| Formula | Space group | Method | Result |
|---|---|---|---|
| Ba2Ag3In4Ge | P-4m2 | r2SCAN | barium 5d density of states at the Fermi energy per eV per barium atom 0.68; silver 4d density of states at the Fermi energy per eV per silver atom 0.068; indium 5s density of states at the Fermi energy per eV per indium atom 0.067; indium 5p density of states at the Fermi energy per eV per indium atom 0.63; germanium 4s density of states at the Fermi energy per eV per germanium atom 0.087; germanium 4p density of states at the Fermi energy per eV per germanium atom 0.43 |
| MgAg₄Sb | C2/m | r2SCAN | silver 4d density of states at the Fermi energy per eV per silver atom 0.031; antimony 5s density of states at the Fermi energy per eV per antimony atom 0.054; antimony 5p density of states at the Fermi energy per eV per antimony atom 0.35 |
| Ca₆Pd₅Ag | Cmmm | r2SCAN | calcium 3d density of states at the Fermi energy per eV per calcium atom 0.24; palladium 4d density of states at the Fermi energy per eV per palladium atom 0.10; silver 4d density of states at the Fermi energy per eV per silver atom 0.018 |
| HfFeP | P6̄2m | r2SCAN | hafnium 5d density of states at the Fermi energy per eV per hafnium atom 0.33; iron 3d density of states at the Fermi energy per eV per iron atom 0.37; phosphorus 3p density of states at the Fermi energy per eV per phosphorus atom 0.063 |
| Pd₄CuGaP | P4/mmm | r2SCAN | palladium 4d density of states at the Fermi energy per eV per palladium atom 0.27; copper 3d density of states at the Fermi energy per eV per copper atom 0.091; gallium 4s density of states at the Fermi energy per eV per gallium atom 0.040; gallium 4p density of states at the Fermi energy per eV per gallium atom 0.41; phosphorus 3p density of states at the Fermi energy per eV per phosphorus atom 0.42 |
| Y₃Ga₃AlGe₂ | P6̄2m | r2SCAN | yttrium 4d density of states at the Fermi energy per eV per yttrium atom 0.54; gallium 4s density of states at the Fermi energy per eV per gallium atom 0.091; gallium 4p density of states at the Fermi energy per eV per gallium atom 0.17; aluminum 3p density of states at the Fermi energy per eV per aluminum atom 0.16; germanium 4s density of states at the Fermi energy per eV per germanium atom 0.047; germanium 4p density of states at the Fermi energy per eV per germanium atom 0.12 |
| NpFeC₂ | Amm2 | r2SCAN | neptunium 6d density of states at the Fermi energy per eV per neptunium atom 0.33; neptunium 5f density of states at the Fermi energy per eV per neptunium atom 0.72; iron 3d density of states at the Fermi energy per eV per iron atom 1.01; carbon 2p density of states at the Fermi energy per eV per carbon atom 0.14 |
| Ni₂ZrTe₃ | C2/m | r2SCAN | nickel 3d density of states at the Fermi energy per eV per nickel atom 0.84; zirconium 4d density of states at the Fermi energy per eV per zirconium atom 0.48; tellurium 5s density of states at the Fermi energy per eV per tellurium atom 0.011; tellurium 5p density of states at the Fermi energy per eV per tellurium atom 0.28 |
| Mg4SnBi | C2/c | r2SCAN | tin 5s density of states at the Fermi energy per eV per tin atom 0.029; tin 5p density of states at the Fermi energy per eV per tin atom 0.19; bismuth 6s density of states at the Fermi energy per eV per bismuth atom 0.027; bismuth 6p density of states at the Fermi energy per eV per bismuth atom 0.13 |
| SrCaZn2 | P4/mmm | r2SCAN | strontium 4d density of states at the Fermi energy per eV per strontium atom 0.80; calcium 3d density of states at the Fermi energy per eV per calcium atom 0.55; zinc 3d density of states at the Fermi energy per eV per zinc atom 0.005 |
| V₆AuSb | Pm3̄ | r2SCAN | vanadium 3d density of states at the Fermi energy per eV per vanadium atom 0.49; gold 5d density of states at the Fermi energy per eV per gold atom 0.059; antimony 5s density of states at the Fermi energy per eV per antimony atom 0.006; antimony 5p density of states at the Fermi energy per eV per antimony atom 0.052 |
| SrGeBi | Cmcm | r2SCAN+rVV10 | strontium 4d density of states at the Fermi energy per eV per strontium atom 0.29; germanium 4s density of states at the Fermi energy per eV per germanium atom 0.034; germanium 4p density of states at the Fermi energy per eV per germanium atom 0.35; bismuth 6s density of states at the Fermi energy per eV per bismuth atom 0.040; bismuth 6p density of states at the Fermi energy per eV per bismuth atom 0.41 |
| MgAg₇In₄ | P1̄ | r2SCAN | silver 4d density of states at the Fermi energy per eV per silver atom 0.035; indium 5s density of states at the Fermi energy per eV per indium atom 0.072; indium 5p density of states at the Fermi energy per eV per indium atom 0.32 |
| Hf3ZrCo2 | Fmm2 | r2SCAN | hafnium 5d density of states at the Fermi energy per eV per hafnium atom 0.66; zirconium 4d density of states at the Fermi energy per eV per zirconium atom 0.68; cobalt 3d density of states at the Fermi energy per eV per cobalt atom 0.47 |
| CoRh₄Ir₄ | I4/mmm | r2SCAN | cobalt 3d density of states at the Fermi energy per eV per cobalt atom 0.85; rhodium 4d density of states at the Fermi energy per eV per rhodium atom 1.02; iridium 5d density of states at the Fermi energy per eV per iridium atom 1.00 |
| La2Cu4Zn5 | Fmmm | r2SCAN | lanthanum 5d density of states at the Fermi energy per eV per lanthanum atom 0.98; lanthanum 4f density of states at the Fermi energy per eV per lanthanum atom 0.10; copper 3d density of states at the Fermi energy per eV per copper atom 0.081; zinc 3d density of states at the Fermi energy per eV per zinc atom 0.008 |
| Y₂Pd₃PtAl₂ | P3m1 | r2SCAN | yttrium 4d density of states at the Fermi energy per eV per yttrium atom 0.67; palladium 4d density of states at the Fermi energy per eV per palladium atom 0.14; platinum 5d density of states at the Fermi energy per eV per platinum atom 0.17; aluminum 3p density of states at the Fermi energy per eV per aluminum atom 0.71 |
| ScTaN₂ | R3m | r2SCAN | scandium 3d density of states at the Fermi energy per eV per scandium atom 0.011; tantalum 5d density of states at the Fermi energy per eV per tantalum atom 0.004; nitrogen 2p density of states at the Fermi energy per eV per nitrogen atom 0.001 |
| MoFeB | Pnma | r2SCAN | molybdenum 4d density of states at the Fermi energy per eV per molybdenum atom 0.62; iron 3d density of states at the Fermi energy per eV per iron atom 0.68; boron 2p density of states at the Fermi energy per eV per boron atom 0.13 |
| Cr4Co8Al3Ge | R-3m | r2SCAN | chromium 3d density of states at the Fermi energy per eV per chromium atom 1.05; cobalt 3d density of states at the Fermi energy per eV per cobalt atom 0.31; aluminum 3p density of states at the Fermi energy per eV per aluminum atom 0.10; germanium 4s density of states at the Fermi energy per eV per germanium atom 0.027; germanium 4p density of states at the Fermi energy per eV per germanium atom 0.12 |
| NiBi₃ | Pnma | r2SCAN+rVV10 | nickel 3d density of states at the Fermi energy per eV per nickel atom 0.47; bismuth 6s density of states at the Fermi energy per eV per bismuth atom 0.029; bismuth 6p density of states at the Fermi energy per eV per bismuth atom 0.40 |
| La₄Cu₂N | C2/m | r2SCAN | lanthanum 5d density of states at the Fermi energy per eV per lanthanum atom 0.80; lanthanum 4f density of states at the Fermi energy per eV per lanthanum atom 0.076; copper 3d density of states at the Fermi energy per eV per copper atom 0.065; nitrogen 2p density of states at the Fermi energy per eV per nitrogen atom 0.11 |
| CrCu₇ | Fm3̄m | r2SCAN | chromium 3d density of states at the Fermi energy per eV per chromium atom 0.39; copper 3d density of states at the Fermi energy per eV per copper atom 0.11 |
| ZrWMo₁₄ | Cmmm | r2SCAN | zirconium 4d density of states at the Fermi energy per eV per zirconium atom 0.23; tungsten 5d density of states at the Fermi energy per eV per tungsten atom 0.34; molybdenum 4d density of states at the Fermi energy per eV per molybdenum atom 0.44 |
| zeta phase FeZn₁₃ | - | r2SCAN | iron 3d density of states at the Fermi energy per eV per iron atom 0.88; zinc 3d density of states at the Fermi energy per eV per zinc atom 0.006 |
| tetragonal TaNi₃ | - | r2SCAN | tantalum 5d density of states at the Fermi energy per eV per tantalum atom 0.42; nickel 3d density of states at the Fermi energy per eV per nickel atom 0.24 |
| SrNiAgGe | P4/nmm | r2SCAN | strontium 4d density of states at the Fermi energy per eV per strontium atom 0.68; nickel 3d density of states at the Fermi energy per eV per nickel atom 0.81; silver 4d density of states at the Fermi energy per eV per silver atom 0.036; germanium 4s density of states at the Fermi energy per eV per germanium atom 0.052; germanium 4p density of states at the Fermi energy per eV per germanium atom 0.62 |
| Ti2TcRu | Fm-3m | r2SCAN | titanium 3d density of states at the Fermi energy per eV per titanium atom 0.38; technetium 4d density of states at the Fermi energy per eV per technetium atom 0.79; ruthenium 4d density of states at the Fermi energy per eV per ruthenium atom 0.62 |
| Ta₆Mo₅Mn | Immm | r2SCAN | tantalum 5d density of states at the Fermi energy per eV per tantalum atom 0.43; molybdenum 4d density of states at the Fermi energy per eV per molybdenum atom 0.51; manganese 3d density of states at the Fermi energy per eV per manganese atom 1.14 |
| Ni4GaGe3 | Cm | r2SCAN | nickel 3d density of states at the Fermi energy per eV per nickel atom 0.53; gallium 4s density of states at the Fermi energy per eV per gallium atom 0.040; gallium 4p density of states at the Fermi energy per eV per gallium atom 0.20; germanium 4s density of states at the Fermi energy per eV per germanium atom 0.047; germanium 4p density of states at the Fermi energy per eV per germanium atom 0.30 |
| Mg₂ZrAl | P4/mmm | r2SCAN | zirconium 4d density of states at the Fermi energy per eV per zirconium atom 1.13; aluminum 3p density of states at the Fermi energy per eV per aluminum atom 0.19 |
| VMnPd₁₄ | P4/mmm | r2SCAN | vanadium 3d density of states at the Fermi energy per eV per vanadium atom 1.82; manganese 3d density of states at the Fermi energy per eV per manganese atom 0.12; palladium 4d density of states at the Fermi energy per eV per palladium atom 0.92 |